rev-vdW-DF2 run on rhombohedral ZrTiSnS6 (R3, no. 146), +2% biaxial strain parallel to (0001) finished: volume = 22.2 Å³ per atom
MACE-MPA-0 (machine-learned potential) run on tetragonal CaTa2O6 (P4/mmm, no. 123) finished: formation energy = -3.15 eV per atom
SOGGA11 run on orthorhombic Lu3NbO7 (Pnma, no. 62) (remark: doubtful) finished: electron effective mass = 2.83 electron masses
PET-OMat-S+D3(BJ) (machine-learned potential) run on tetragonal BeZnTe2 (P-4m2, no. 115), +1.5% biaxial strain parallel to (001) finished: energy relative to the unstrained cell = 2.672 meV/atom, mean in-plane stress, positive in tension = 1.114 GPa
r2SCAN+rVV10 run on monoclinic ordered Hf0.5Ti0.5Te2 (P2/m, no. 10) finished: formation energy = -0.90 eV per atom
SCAN+rVV10 run on orthorhombic NbFeIrNi (Pmmm, no. 47) finished: density of states within about 0.2 eV of the Fermi level = 0.397 states/eV per atom, mean Fermi velocity = 4.429 10⁵ m/s, spin polarisation near the Fermi level = -60.20 %, largest spin moment on one atom = 2.285 μB
PBEsol run on monoclinic Y2Co2CAl2 (C2/m, no. 12) finished: density = 5.301 g/cm³, mean distance to the nearest neighbour = 2.152 Å, lattice constant a = 10.77 Å, lattice constant b = 3.946 Å, lattice constant c = 6.881 Å, β of the conventional cell = 129.2 °
HSE06 run on rhombohedral MoAu3 (R-3m, no. 166) (remark: without LO-TO splitting) finished: highest zone-center phonon = 192 cm⁻¹